Computed values

When a shorted capacitor of wurtzite GaN (0001) between Zr-ended ZrB2(0001) electrodes (8 cation planes thick, AlB2-type ZrB2 strained to fit the film, abrupt single-domain model, planes counted from the interface that the polarization points away from) is calculated with r2SCAN+rVV10 (remark: not checked against measurements), the average cation charge from Bader analysis in cation layer 1 is 1.53 e, the average cation charge from Bader analysis in cation layer 2 is 1.61 e, the average cation charge from Bader analysis in cation layer 3 is 1.61 e, the average cation charge from Bader analysis in cation layer 4 is 1.62 e, the average cation charge from Bader analysis in cation layer 5 is 1.62 e and the average cation charge from Bader analysis in cation layer 6 is 1.62 e.

We ran r2SCAN+rVV10 on a short-circuited SrVO3(001)/ZrO2(001)/SrVO3(001) capacitor with a polar Pca2_1 film and VO2-terminated electrodes (8 cation planes thick, cubic perovskite SrVO3 strained to fit the film, abrupt single-domain model, polarization counted from cubic fluorite, planes counted from the interface that the polarization points away from) (remark: not checked against measurements; the electrode is strained by up to 6.3%; an electrode reconstructed) and found that its average cation charge from Bader analysis in cation layer 1 is 2.66 e, its average cation charge from Bader analysis in cation layer 2 is 2.68 e, its average cation charge from Bader analysis in cation layer 3 is 2.68 e, its average cation charge from Bader analysis in cation layer 4 is 2.68 e, its average cation charge from Bader analysis in cation layer 5 is 2.68 e and its average cation charge from Bader analysis in cation layer 6 is 2.68 e.

When a shorted capacitor of polar (Pca21) Hf0.5Zr0.5O2 (111) between Ru(0001) electrodes (6 cation planes thick, ordered alloy, hcp Ru strained to fit the film, abrupt single-domain model, polarization counted from cubic fluorite, with 1/2 H added for each outermost cation at its top interface, polarized toward the top interface, planes counted from the interface that the polarization points away from) is calculated with r2SCAN+rVV10 (remark: not checked against measurements), the average cation charge from Bader analysis in cation layer 1 is 2.57 e, the average cation charge from Bader analysis in cation layer 2 is 2.67 e, the average cation charge from Bader analysis in cation layer 3 is 2.67 e, the average cation charge from Bader analysis in cation layer 4 is 2.67 e, the average cation charge from Bader analysis in cation layer 5 is 2.67 e and the average cation charge from Bader analysis in cation layer 6 is 2.55 e.

We ran r2SCAN+rVV10 on a ferroelectric Pca2_1 Hf0.5Zr0.5O2(001) film sandwiched between Ti-terminated TiN(111) electrodes under short-circuit conditions (8 cation planes thick, ordered alloy, rock-salt TiN strained to fit the film, abrupt single-domain model, polarization counted from cubic fluorite, with 1/2 F added for each outermost cation at its top interface, polarized away from the top interface, planes counted from the interface that the polarization points away from) (remark: not checked against measurements) and found that its average cation charge from Bader analysis in cation layer 1 is 2.41 e, its average cation charge from Bader analysis in cation layer 2 is 2.67 e, its average cation charge from Bader analysis in cation layer 3 is 2.67 e, its average cation charge from Bader analysis in cation layer 4 is 2.67 e, its average cation charge from Bader analysis in cation layer 5 is 2.67 e and its average cation charge from Bader analysis in cation layer 6 is 2.63 e.

We ran r2SCAN+rVV10 on a ferroelectric Pca2_1 ZrO2(001) film sandwiched between O-terminated RuO2(100) electrodes under short-circuit conditions (8 cation planes thick, rutile RuO2 strained to fit the film, abrupt single-domain model, polarization counted from cubic fluorite, polarity named as it started, planes counted from the interface that the polarization points away from) (remark: not checked against measurements; the film's middle turned into the tetragonal phase; an electrode reconstructed) and found that its average cation charge from Bader analysis in cation layer 1 is 2.66 e, its average cation charge from Bader analysis in cation layer 2 is 2.68 e, its average cation charge from Bader analysis in cation layer 3 is 2.68 e, its average cation charge from Bader analysis in cation layer 4 is 2.68 e, its average cation charge from Bader analysis in cation layer 5 is 2.68 e and its average cation charge from Bader analysis in cation layer 6 is 2.68 e.

We ran r2SCAN+rVV10 on the short-circuited TiN(111)/wz-Al0.67Sc0.33N(0001)/TiN(111) heterostructure with each electrode terminated by its Ti plane (8 cation planes thick, ordered alloy with zigzag chains of the rarer cation, rock-salt TiN strained to fit the film, abrupt single-domain model, with 1 N added for each outermost cation at its top interface, polarized toward the top interface, planes counted from the interface that the polarization points away from) (remark: not checked against measurements; the electrode is strained by up to 5.6%) and found that its average cation charge from Bader analysis in cation layer 1 is 2.15 e, its average cation charge from Bader analysis in cation layer 2 is 2.23 e, its average cation charge from Bader analysis in cation layer 3 is 2.23 e, its average cation charge from Bader analysis in cation layer 4 is 2.22 e, its average cation charge from Bader analysis in cation layer 5 is 2.22 e and its average cation charge from Bader analysis in cation layer 6 is 2.23 e.

When a shorted capacitor of wurtzite AlN (0001) between Si-ended NiSi2(001) electrodes (8 cation planes thick, fluorite-type NiSi2 strained to fit the film, abrupt single-domain model, planes counted from the interface that the polarization points away from) is calculated with r2SCAN+rVV10 (remark: not checked against measurements; an electrode reconstructed), the average cation charge from Bader analysis in cation layer 1 is 2.39 e, the average cation charge from Bader analysis in cation layer 2 is 2.39 e, the average cation charge from Bader analysis in cation layer 3 is 2.40 e, the average cation charge from Bader analysis in cation layer 4 is 2.40 e, the average cation charge from Bader analysis in cation layer 5 is 2.40 e and the average cation charge from Bader analysis in cation layer 6 is 2.40 e.

We ran r2SCAN+rVV10 on a shorted capacitor of tetragonal (P4mm) BaTiO3 (001) between TiN(001) electrodes (17 cation planes thick, ending in TiO2, rock-salt TiN strained to fit the film, abrupt single-domain model, planes counted from the interface that the polarization points away from) (remark: not checked against measurements; the electrode is strained by up to 6.1%) and found that its average cation charge from Bader analysis in cation layer 1 is 2.18 e, its average cation charge from Bader analysis in cation layer 2 is 1.57 e, its average cation charge from Bader analysis in cation layer 3 is 2.29 e, its average cation charge from Bader analysis in cation layer 4 is 1.56 e, its average cation charge from Bader analysis in cation layer 5 is 2.29 e and its average cation charge from Bader analysis in cation layer 6 is 1.56 e.

We ran r2SCAN+rVV10 on the short-circuited TaN(111)/wz-Zn0.67Mg0.33O(0001)/TaN(111) heterostructure with each electrode terminated by its N plane (8 cation layers, cation-ordered alloy with the minority species in zigzag chains, rocksalt-structured TaN strained into lattice match with the film, sharp-interface monodomain model, layers indexed from the interface at the tail of P) (remark: not checked against measurements; an electrode reconstructed) and found that its average cation charge from Bader analysis in cation layer 1 is 1.40 e, its average cation charge from Bader analysis in cation layer 2 is 1.40 e, its average cation charge from Bader analysis in cation layer 3 is 1.41 e, its average cation charge from Bader analysis in cation layer 4 is 1.41 e, its average cation charge from Bader analysis in cation layer 5 is 1.41 e and its average cation charge from Bader analysis in cation layer 6 is 1.41 e.

When a shorted capacitor of wurtzite GaN (0001) between Au(111) electrodes (8 cation planes thick, fcc Au strained to fit the film, abrupt single-domain model, planes counted from the interface that the polarization points away from) is calculated with r2SCAN+rVV10 (remark: not checked against measurements), the average cation charge from Bader analysis in cation layer 1 is 1.62 e, the average cation charge from Bader analysis in cation layer 2 is 1.62 e, the average cation charge from Bader analysis in cation layer 3 is 1.62 e, the average cation charge from Bader analysis in cation layer 4 is 1.62 e, the average cation charge from Bader analysis in cation layer 5 is 1.62 e and the average cation charge from Bader analysis in cation layer 6 is 1.62 e.

When the short-circuited MoSi2/o-Hf0.5Zr0.5O2/MoSi2 heterostructure (polar Pca2_1 phase, Si-terminated electrodes, all layers (001)-oriented) (8 cation planes thick, ordered alloy, tetragonal MoSi2 strained to fit the film, abrupt single-domain model, polarization counted from cubic fluorite, polarized from bottom to top, with one O vacancy in the outermost layer at the top interface, one per 53 Å², neutral cell, planes counted from the interface that the polarization points away from) is calculated with r2SCAN+rVV10 (remark: not checked against measurements), the average cation charge from Bader analysis in cation layer 1 is 2.54 e, the average cation charge from Bader analysis in cation layer 2 is 2.67 e, the average cation charge from Bader analysis in cation layer 3 is 2.67 e, the average cation charge from Bader analysis in cation layer 4 is 2.67 e, the average cation charge from Bader analysis in cation layer 5 is 2.67 e and the average cation charge from Bader analysis in cation layer 6 is 2.67 e.

When a shorted capacitor of wurtzite Al0.67Sc0.33N (0001) on Pt(111) and under Ti-ended TiN(111) (8 cation planes thick, ordered alloy with zigzag chains of the rarer cation, fcc Pt and rock-salt TiN strained to fit the film, abrupt single-domain model, polarized toward the top interface, planes counted from the interface that the polarization points away from) is calculated with r2SCAN+rVV10 (remark: not checked against measurements; the top electrode is strained by up to 5.6%), the average cation charge from Bader analysis in cation layer 1 is 2.23 e, the average cation charge from Bader analysis in cation layer 2 is 2.23 e, the average cation charge from Bader analysis in cation layer 3 is 2.23 e, the average cation charge from Bader analysis in cation layer 4 is 2.23 e, the average cation charge from Bader analysis in cation layer 5 is 2.23 e and the average cation charge from Bader analysis in cation layer 6 is 2.23 e.

When a shorted capacitor of polar (Pca21) HfO2 (111) between V-ended VN(111) electrodes (6 cation planes thick, rock-salt VN strained to fit the film, abrupt single-domain model, polarization counted from cubic fluorite, planes counted from the interface that the polarization points away from) is calculated with r2SCAN+rVV10 (remark: not checked against measurements; the electrode is strained by up to 7.3%; an electrode reconstructed), the average cation charge from Bader analysis in cation layer 1 is 2.42 e, the average cation charge from Bader analysis in cation layer 2 is 2.66 e, the average cation charge from Bader analysis in cation layer 3 is 2.66 e, the average cation charge from Bader analysis in cation layer 4 is 2.66 e, the average cation charge from Bader analysis in cation layer 5 is 2.66 e and the average cation charge from Bader analysis in cation layer 6 is 2.30 e.

When a shorted capacitor of tetragonal (P4mm) BaTiO3 (001) between RuO2-ended SrRuO3(001) electrodes (17 cation planes thick, ending in BaO, at -1% biaxial strain, cubic perovskite SrRuO3 strained to fit the film, abrupt single-domain model, planes counted from the interface that the polarization points away from) is calculated with r2SCAN+rVV10 (remark: not checked against measurements), the average cation charge from Bader analysis in cation layer 1 is 1.57 e, the average cation charge from Bader analysis in cation layer 2 is 2.29 e, the average cation charge from Bader analysis in cation layer 3 is 1.56 e, the average cation charge from Bader analysis in cation layer 4 is 2.29 e, the average cation charge from Bader analysis in cation layer 5 is 1.56 e and the average cation charge from Bader analysis in cation layer 6 is 2.29 e.

We ran r2SCAN+rVV10 on a polar Pca2_1 Hf0.5Zr0.5O2(001) slab between the (111) faces of two copper electrodes shorted together (d = 8 cation planes, ordered cation sublattice, fcc Cu strained to be commensurate with the film, one domain, abrupt junctions, P referred to cubic fluorite and pointing toward higher plane numbers) (remark: not checked against measurements) and found that its average cation charge from Bader analysis in cation layer 1 is 2.59 e, its average cation charge from Bader analysis in cation layer 2 is 2.67 e, its average cation charge from Bader analysis in cation layer 3 is 2.67 e, its average cation charge from Bader analysis in cation layer 4 is 2.67 e, its average cation charge from Bader analysis in cation layer 5 is 2.68 e and its average cation charge from Bader analysis in cation layer 6 is 2.68 e.

We ran r2SCAN+rVV10 on a short-circuited SrRuO3/PbTiO3/SrRuO3 (001) capacitor with a tetragonal P4mm film and SrO-terminated electrodes (17 cation planes thick, ending in TiO2, cubic perovskite SrRuO3 strained to fit the film, abrupt single-domain model, with Sn in place of all the outermost cations at its top interface, polarized toward the top interface, planes counted from the interface that the polarization points away from) (remark: not checked against measurements) and found that its average cation charge from Bader analysis in cation layer 1 is 2.31 e, its average cation charge from Bader analysis in cation layer 2 is 1.44 e, its average cation charge from Bader analysis in cation layer 3 is 2.32 e, its average cation charge from Bader analysis in cation layer 4 is 1.44 e, its average cation charge from Bader analysis in cation layer 5 is 2.32 e and its average cation charge from Bader analysis in cation layer 6 is 1.44 e.

We ran r2SCAN+rVV10 on a shorted capacitor of tetragonal (P4mm) PbTiO3 (001) between Ni-ended NiAl(001) electrodes (17 cation planes thick, ending in PbO, CsCl-type NiAl strained to fit the film, abrupt single-domain model, planes counted from the interface that the polarization points away from) (remark: not checked against measurements) and found that its average cation charge from Bader analysis in cation layer 1 is 1.36 e, its average cation charge from Bader analysis in cation layer 2 is 2.30 e, its average cation charge from Bader analysis in cation layer 3 is 1.43 e, its average cation charge from Bader analysis in cation layer 4 is 2.29 e, its average cation charge from Bader analysis in cation layer 5 is 1.43 e and its average cation charge from Bader analysis in cation layer 6 is 2.29 e.

When tetragonal (P4mm) PbTiO3(001) sandwiched between short-circuited Pt(001) electrodes (17 cation planes thick, ending in TiO2, fcc Pt strained to fit the film, abrupt single-domain model, with Hf in place of all the outermost cations at its top interface, polarized toward the top interface, planes counted from the interface that the polarization points away from) is calculated with r2SCAN+rVV10 (remark: not checked against measurements), the average cation charge from Bader analysis in cation layer 1 is 2.23 e, the average cation charge from Bader analysis in cation layer 2 is 1.43 e, the average cation charge from Bader analysis in cation layer 3 is 2.28 e, the average cation charge from Bader analysis in cation layer 4 is 1.42 e, the average cation charge from Bader analysis in cation layer 5 is 2.28 e and the average cation charge from Bader analysis in cation layer 6 is 1.42 e.

When a wurtzite Ga0.67Sc0.33N(0001) capacitor with Ti(0001) electrodes under short-circuit boundary conditions (8 cation planes thick, ordered alloy with zigzag chains of the rarer cation, hcp Ti strained to fit the film, single domain, planes counted from the interface that the polarization points away from) is calculated with r2SCAN+rVV10 (remark: not checked against measurements; an electrode reconstructed; an interface reacted), the average cation charge from Bader analysis in cation layer 1 is 0.34 e, the average cation charge from Bader analysis in cation layer 2 is 1.68 e, the average cation charge from Bader analysis in cation layer 3 is 1.69 e, the average cation charge from Bader analysis in cation layer 4 is 1.69 e, the average cation charge from Bader analysis in cation layer 5 is 1.70 e and the average cation charge from Bader analysis in cation layer 6 is 1.70 e.

When a shorted capacitor of wurtzite Al0.67Sc0.33N (0001) between Rh(110) electrodes (8 cation planes thick, ordered alloy with zigzag chains of the rarer cation, fcc Rh strained to fit the film, abrupt single-domain model, planes counted from the interface that the polarization points away from) is calculated with r2SCAN+rVV10 (remark: not checked against measurements; the electrode is strained by up to 5.0%), the average cation charge from Bader analysis in cation layer 1 is 2.21 e, the average cation charge from Bader analysis in cation layer 2 is 2.23 e, the average cation charge from Bader analysis in cation layer 3 is 2.23 e, the average cation charge from Bader analysis in cation layer 4 is 2.23 e, the average cation charge from Bader analysis in cation layer 5 is 2.23 e and the average cation charge from Bader analysis in cation layer 6 is 2.23 e.

When a polar Pca2_1 HfO2(001) slab between the (111) faces of two rhodium electrodes shorted together (8 cation planes thick, fcc Rh strained to fit the film, abrupt single-domain model, polarization counted from cubic fluorite, planes counted from the interface that the polarization points away from) is calculated with r2SCAN+rVV10 (remark: not checked against measurements; the electrode is strained by up to 5.8%), the average cation charge from Bader analysis in cation layer 1 is 2.57 e, the average cation charge from Bader analysis in cation layer 2 is 2.65 e, the average cation charge from Bader analysis in cation layer 3 is 2.65 e, the average cation charge from Bader analysis in cation layer 4 is 2.65 e, the average cation charge from Bader analysis in cation layer 5 is 2.66 e and the average cation charge from Bader analysis in cation layer 6 is 2.66 e.

When a shorted capacitor of polar (Pca21) HfO2 (111) between Ru(0001) electrodes (4 cation planes thick, hcp Ru strained to fit the film, abrupt single-domain model, polarization counted from cubic fluorite, planes counted from the interface that the polarization points away from) is calculated with r2SCAN+rVV10 (remark: not checked against measurements), the average cation charge from Bader analysis in cation layer 1 is 2.57 e, the average cation charge from Bader analysis in cation layer 2 is 2.66 e, the average cation charge from Bader analysis in cation layer 3 is 2.66 e and the average cation charge from Bader analysis in cation layer 4 is 2.51 e.

When tetragonal (P4mm) BaTiO3(001) sandwiched between short-circuited Pt(001) electrodes (17 cation planes thick, ending in TiO2, at -3% biaxial strain, fcc Pt strained to fit the film, abrupt single-domain model, planes counted from the interface that the polarization points away from) is calculated with r2SCAN+rVV10 (remark: not checked against measurements), the average cation charge from Bader analysis in cation layer 1 is 2.21 e, the average cation charge from Bader analysis in cation layer 2 is 1.57 e, the average cation charge from Bader analysis in cation layer 3 is 2.27 e, the average cation charge from Bader analysis in cation layer 4 is 1.56 e, the average cation charge from Bader analysis in cation layer 5 is 2.27 e and the average cation charge from Bader analysis in cation layer 6 is 1.56 e.

We ran r2SCAN+rVV10 on polar o-HfO2(001) (space group Pca2_1) between TaN(001) electrodes in short circuit (8-cation-layer single-domain film, rock-salt TaN electrodes strained to match it, atomically abrupt interfaces, polarization relative to the cubic fluorite phase, layers counted from the interface at the tail of the polarization vector) (remark: not checked against measurements; the electrode is strained by up to 6.4%; an electrode reconstructed) and found that its average cation charge from Bader analysis in cation layer 1 is 2.49 e, its average cation charge from Bader analysis in cation layer 2 is 2.66 e, its average cation charge from Bader analysis in cation layer 3 is 2.66 e, its average cation charge from Bader analysis in cation layer 4 is 2.66 e, its average cation charge from Bader analysis in cation layer 5 is 2.66 e and its average cation charge from Bader analysis in cation layer 6 is 2.66 e.